DFT results

Formula & Space group & Functional & Enthalpy of formation [eV atom⁻¹] \\
\hline
YbUO$_{4}$ & P4/mbm, #127 & r2SCAN & -3.63 \\